Calculated properties

Within ωB97M-V//ωB97X-D3(BJ), gaseous CuCl2 (name: copper dichloride) is found to have a vertical ionization potential of 11.14 eV.
The H–P complex (H(i)–P(Si)) in sinoite (Si2N2O) (charge -1, spin 1/2, about C1 symmetry, nucleus: Si with 1 O at 1.62 Å and 3 N at 1.72 to 1.73 Å, 2.74 Å from the atom with the most spin) was studied in DFT-HSE06 (remark: this charge is never the stable one; the isotropic part lacks core polarization), where its ²⁹Si principal hyperfine coupling constant (smallest in magnitude) equals -8.21 MHz, its intermediate-magnitude principal value of the ²⁹Si hyperfine tensor equals -8.97 MHz and its largest-magnitude principal component of A(²⁹Si) equals -11.2 MHz.
Within B2GP-PLYP-D3(BJ)//ωB97X-D3(BJ), the gas-phase dissociation MoCl2(OEt) → MoCl2 + OEt (remark: not checked against measurements; a structure keeps a stray imaginary mode) is found to have a BDE(0 K) of 4.01 eV.
Within DFT-r2SCAN, one hydrogen atom introduced into the amorphous Ti37Al27C36 structure (averaged over structural models, ZPE neglected) (remark: not checked against measurements; for H in metallic glasses such barriers are mostly above the measured ones; a learned potential made the glass) is found to have a permeability activation energy EΦ per atom referenced to H2(g) of 0.55 eV and an activation energy for diffusion of 1.03 eV.
PhSH adsorbed on Si(100)-(2×1), with one Cl on each dimer atom (associative (non-dissociative) adsorption at 0.85 nm⁻²) was studied in ωB97M-V//r2SCAN+rVV10 (remark: not checked against measurements), where its adsorption energy, negative when adsorption is favourable equals -0.42 eV.
Within LAK on r2SCAN geometries, 4H-SiC (P63mc) with Ge on 1.56% of the C sites (7.6×10²⁰ cm⁻³) (periodic array of neutral dopants, site beside 4 Si (quasi-cubic), at the undoped r2SCAN lattice, site symmetry 3m, no spin-orbit coupling) (remark: not checked against measurements; another form is close in energy, and other methods may prefer it) is found to have a number of free carriers each dopant contributes to the host bands of 0.00.
Within transition-state theory on r2SCAN+rVV10, the reaction O-[C4H12NSi]* + Ru(dmpd)2 → O-Ru(dmpd)* + [C4H12NSi]dmpd (Ru(dmpd)2 = bis(2,4-dimethylpentadienyl)ruthenium) at a full inhibitor layer of bis(dimethylamino)dimethylsilane (bound by SiMe2(NMe2)2 + H* → SiC4H12N* + C2H7N; 2.1 per nm²) on amorphous SiO2 with 4.1×10¹⁴ OH/cm² (cell footprint 1.45 nm², gas pressure set to 10 Pa) (remark: not checked against measurements; a higher saddle may lie on the way; a spectator ligand has slipped on or left its metal; one patch of a glass that a learned potential made; the slab has a lower form; with estimated vibrations) is found to have a log10 of the net turnover frequency in s⁻¹ at 150 °C, neglecting competing reactions of -47.4, a log10 of the net turnover frequency in s⁻¹ at 250 °C, neglecting competing reactions of -38.7 and a log10 of the net turnover frequency in s⁻¹ at 350 °C, neglecting competing reactions of -32.7.
Within r2SCAN+rVV10, w-Al0.75Sc0.25N:(Si,C) with Si substituting 8.33% of cations and C substituting 8.33% of anions (unstressed, disorder represented by a single Al32Sc12Si4C4N44 quasirandom cell) is found to have a CN_eff(N) of 3.8, a mean interatomic distance from N to its bonded neighbors of 1.924 Å, a CN_eff(C) of 3.9 and a mean interatomic distance from C to its bonded neighbors of 1.926 Å.
ligand dissociation over Si-terminated TaSi2(10-12) (*Ta((CH3)3CN) → *Ta + *(CH3)3CN) was studied in rev-vdW-DF2 (remark: this method puts whole depositions too far uphill), where its reaction energy with each species adsorbed separately equals 0.68 eV.
Within ωB97M-V/SMD//B3LYP-D4 with no outer waters, aqueous-phase [Co(CH2N5)(H2O)5]+ (octahedral, quartet, ligand bound by 1 ring N; ligand, in any protonation state: 5-aminotetrazolate) is found to have a Co IAO atomic charge of 1.41 e, an intrinsic atomic orbital charge on the 5-aminotetrazolate ligand of -0.75 e, a mean q_IAO per H₂O ligand of 0.07 e, a maximum hydrogen IAO charge of 0.435 e and an atomic spin population of cobalt of 2.79.
Within HSE06-D3(BJ)//r2SCAN+rVV10, the reaction [CHO2]* + Mo(CO)6 → [CHO2]Mo(CO)5* + CO at a full inhibitor layer of HCOOH (bound by HCOOH + NH2* → CHO2* + NH3; 4.3 per nm²) on a-Si3N4 with 4.3 NH2/nm² and 4.3 NH/nm² (in-plane cell area 1.16 nm²) (remark: not checked against measurements; an unconfirmed saddle; its edge-sharing tetrahedra may be unusually reactive; one patch of a glass that a learned potential made; the slab has a lower form) is found to have an ETS − E(separated reactants) of 0.83 eV and a surface reaction barrier starting from the adsorbed state of 1.46 eV.
Within r2SCAN + T-matrix and Boltzmann transport, N at a substitutional site (N(C)) in cubic diamond (C) (charge state -1, free-carrier scattering neglected, defect concentration 1 × 10²⁰ cm⁻³) (remark: this method missed its lab check on dopants that give free carriers) is found to have a lattice thermal conductivity reduction at 300 K of 61 % and an extra thermal resistivity at T = 300 K of 0.65 m K/kW.